DFT results

When MgO₄Te [P2/c] is calculated with the Bethe-Salpeter equation (on r²SCAN's bands), the BSE-calculated electron–hole binding energy of the lowest-lying spin-singlet exciton is 0.608 eV, the splitting between the lowest singlet and the lowest bright exciton is 69 meV, the energy spacing from the lowest singlet exciton (S_1) to the first nondark one is 69 meV, the total oscillator strength f_tot of the first bright exciton is 0.31 per nm³, the oscillator strength of the first bright exciton along its strongest polarization direction is 0.9 per nm³ and the E(S_1) − E(T_1) is 251.4 meV.

We ran DFT-r2SCAN on CaGaGe [P6₃/mmc] and found that its unscreened plasma frequency ω_p from the r²SCAN functional is 2.27 eV, its r2SCAN resistivity of a square wire of width 8 nm at room temperature is 93.4 μΩ cm, its phonon contribution to the resistivity at 77 K (Ziman formula, r2SCAN meta-GGA) is 21.21 μΩ cm, its Drude mean free time of electrons at room temperature from the r2SCAN functional is 8.8 fs, its phonon-limited (1/ρ)(dρ/dT) at room temperature is 0.349 % per K and its resistivity ratio of the least conductive to the most conductive direction at the r2SCAN level is 1.94.